Computed values

When a Zn atom (bonded to 4 O; 2.76 Å from the defect) at an O vacancy (charge +2; the missing O was bonded to 3 In and 1 Zn; nearest metals In at 2.4 Å, In at 2.6 Å, Zn at 2.8 Å, In at 3.2 Å and Zn at 3.3 Å) in low-density amorphous InGaZnO4 (5.24 g/cm³) is calculated with DFT (r2SCAN) (remark: not checked against measurements; a learned potential made the glass; includes a lasting rearrangement of the glass; without the cell's charged background, about 0.2 eV higher per unit of positive charge; with the core hole its sign may differ), the initial-state Zn 1s binding-energy shift (relative to its element's mean in the defect-free film) is 0.00 eV and the initial-state Zn 1s binding-energy shift (relative to the same atom without the defect) is 0.15 eV.